Calculated properties

Formula  Symmetry  Method  Result
intermetallic Y5Ir2Pb  I4/mcm, no. 140  r²SCAN  E_form -0.78 eV/atom
CaZnTe2O6  C2/c, no. 15  r2SCAN+rVV10  elastic modulus c11 57.4 GPa; elastic modulus c12 14.7 GPa; elastic modulus c13 36.1 GPa; elastic modulus c22 32.6 GPa; elastic modulus c23 18.4 GPa; elastic modulus c33 109 GPa
CuMg30NiO32  P4/mmm  r2SCAN+U  shear modulus 125 GPa; modulus of elasticity in tension 300 GPa; Poisson's ratio 0.20; ρ 3.81 g/cc; bulk modulus of elasticity 168 GPa; universal anisotropy index A^U 0.29
terbium bismuth chloride (TbBiCl6)  C2, no. 5  r2SCAN+rVV10  in-plane effective electron mass m*e,∥ 5.8 m0; electron DOS effective mass 7.5 m0; NC (300 K) 5.1e+20 cm⁻³; energy separation to the next conduction band 0.12 eV; hole mass 3.4 m0; in-plane hole effective mass 3.6 m0
intermetallic BaSr2Cd4  Immm, no. 71  r²SCAN  mean Bader atomic volume of barium 30.7 Å³; mean Bader atomic volume of strontium 25.1 Å³; mean Bader atomic volume of cadmium 40.4 Å³
Rb5O2Cl  I4/mcm, no. 140  r2SCAN+rVV10 shifted to the HSE06 gap  static refractive index n(0) 1.78; electronic contribution to the dielectric constant 3.17; refractive index n (λ = 589 nm) 1.88; birefringence Δn at long wavelengths 0.061; Δn(589 nm) 0.072; threshold energy for direct absorption of 1 per micrometer 2.52 eV
intermetallic FeNi2  Immm, no. 71  r²SCAN  reflectance (λ = 450 nm) 63 %; reflectance (λ = 550 nm) 65 %; reflectance (λ = 633 nm) 66 %; reflectance (λ = 650 nm) 66 %
elemental antimony (Sb)  I4_1/amd, no. 141  r2SCAN+rVV10  g(EF) 0.51 per eV per atom
Sr3Li4As2P2  Immm, no. 71  r²SCAN  energy above the convex hull 0.0 meV atom⁻¹; E_coh 3.32 eV/atom; ρ 3.66 g/cc
C30H26F8S2  P-1, no. 2  r2SCAN+rVV10  average net Bader charge per C atom 0.16 e; average net Bader charge per H atom 0.00 e; average net Bader charge per S atom 0.29 e; average net Bader charge per F atom -0.68 e
intermetallic PtAuZn2  P4/mmm, no. 123  r²SCAN  Im ε_inter at ħω = 3 eV 11; Im ε_inter at ħω = 5 eV 6.4
BaNi3As3  Pm-3n  r²SCAN  5p orbital population per Ba atom (occupied states) 6.0; normalized first moment of the occupied Ba 5p projected density of states about EF -13.37 eV; 3d orbital population per Ni atom (occupied states) 8.9; normalized first moment of the occupied Ni 3d projected density of states about EF -2.02 eV; 4s orbital population per As atom (occupied states) 1.7; normalized first moment of the occupied As 4s projected density of states about EF -11.27 eV
intermetallic ScHf2Ru4Al  R-3m, no. 166  r²SCAN  shear modulus 85.0 GPa; modulus of elasticity in tension 223 GPa; Poisson's ratio 0.31; ρ 10.9 g/cc; bulk modulus of elasticity 195 GPa; universal anisotropy index A^U 0.28
sodium copper uranium chloride (NaCu2UCl8)  P-1, no. 2  HSE06  maximum absolute local magnetic moment on U (atomic-sphere integration) 1.86 μ_B; maximum absolute local magnetic moment on Cu (atomic-sphere integration) 0.37 μ_B
calcium platinum boride (CaPt6B2)  P6/mmm, no. 191  r²SCAN  volume per atom 16.3 Å3/atom
intermetallic CaPt2  P6_3/mmc, no. 194  r²SCAN  mean Bader atomic volume of calcium 12.8 Å³; mean Bader atomic volume of platinum 21.7 Å³